First-principles data

Compound  Space group  Case  Method  Remark  Result
TiSn3S2Se6  Cm  sheet, 2 layers  LDA  -  density of states within about 0.2 eV of the Fermi energy 0.143 states/eV per atom
Nb$_6$Mn$_7$  R$\bar{3}$m  (10$\bar{1}$1) facet, 4.1 Å film  GGA-PBEsol  -  density of states within about 0.2 eV of the Fermi energy 1.277 states/eV per atom
TiCoGe  -  (10-10) film, about 10 Å thick (on the ordered crystal's own axes), with Ni for the outermost Co  r²SCAN  -  density of states within about 0.2 eV of the Fermi energy 0.937 states/eV per atom
AuAg4In  C2/m  -  HSE  -  density of states within about 0.2 eV of the Fermi energy 0.260 states/eV per atom
Sc4ZrNi5  P4/mmm  -  optPBE-vdW  -  density of states within about 0.2 eV of the Fermi energy 0.824 states/eV per atom
BaScSn  P4/nmm  (100) facet, 9.9 Å film  r²SCAN  -  density of states within about 0.2 eV of the Fermi energy 1.262 states/eV per atom
TaAu$_5$  P$\bar{6}$2m  (10$\bar{1}$0) facet, 8.5 Å film  GGA-PBEsol  -  density of states within about 0.2 eV of the Fermi energy 0.689 states/eV per atom
YGe  I4$_1$/amd  (001) facet, 10.6 Å film  LDA  -  density of states within about 0.2 eV of the Fermi energy 0.759 states/eV per atom
Mn$_2$CrCGe  I4/mcm  (100) facet, 5.2 Å film  GGA-PBEsol  doubtful  density of states within about 0.2 eV of the Fermi energy 0.681 states/eV per atom; spin polarization near E$_F$ 40.07 %; highest spin magnetic moment among all atomic sites 2.356 Bohr magnetons
MgNiP  P4/nmm  -  GGA-PBEsol  -  density of states within about 0.2 eV of the Fermi energy 0.507 states/eV per atom; Voigt–Reuss–Hill shear modulus 59.54 GPa; VRH Young's modulus 152.2 GPa; C$_{11}$ 191.5 GPa; C$_{12}$ 61.22 GPa; C$_{13}$ 81.36 GPa
MgZrPdZn  F$\bar{4}$3m  (110) facet, 9.2 Å film  WC  -  density of states within about 0.2 eV of the Fermi energy 0.675 states/eV per atom
NbTi5C6  C2/m  (010) surface, 9.2 Å film  HSE  -  density of states within about 0.2 eV of the Fermi energy 0.255 states/eV per atom
WRu$_2$Zn  Fm$\bar{3}$m  (110) facet, 8.6 Å film  HSE  -  density of states within about 0.2 eV of the Fermi energy 0.466 states/eV per atom
Cu$_5$Sn  Cmmm  (100) facet, 7.6 Å film  HSE  -  density of states within about 0.2 eV of the Fermi energy 0.226 states/eV per atom
NiAl$_3$  Pnma  (001) facet, 4.8 Å film  GGA-PBEsol  -  density of states within about 0.2 eV of the Fermi energy 0.347 states/eV per atom
Ru$_2$RhAl$_3$  P4/mmm  (110) facet, 6.3 Å film  WC  -  density of states within about 0.2 eV of the Fermi energy 0.803 states/eV per atom